Q: What does PBEsol give for K2PbCl4 (potassium tetrachloroplumbate(II)) [#12]?
A: The E_form is -1.6 eV per atom.

Q: What does HSE06 give for Pt4GeS5 [#166]?
A: The E_form is 0.0 eV per atom.